DFT results

ZnTe₀.₈₇₅S₀.₁₂₅–Hg₀.₄₃₇₅Cd₀.₄₃₇₅Mg₀.₁₂₅S₀.₆₈₇₅Se₀.₃₁₂₅ heterointerface, (001) orientation, at the in-plane lattice constant of InP by HSE06 + spin-orbit coupling -> conduction band offset of Hg0.4375Cd0.4375Mg0.125S0.6875Se0.3125 with respect to ZnTe0.875S0.125 -1.67 eV, valence band offset of ZnTe0.875S0.125 with respect to Hg0.4375Cd0.4375Mg0.125S0.6875Se0.3125 0.943 eV, calculated E_g(ZnTe0.875S0.125) 1.95 eV, calculated E_g(Hg₀.₄₃₇₅Cd₀.₄₃₇₅Mg₀.₁₂₅S₀.₆₈₇₅Se₀.₃₁₂₅) 1.23 eV
AcBr₃(101̄1) contacted by TiN(100) by r2SCAN+rVV10 with HSE06 band edges (remark: this method failed a lab check: a barrier's change between two metals on one substrate) -> n-SBH 0.665 eV, p-SBH 4.26 eV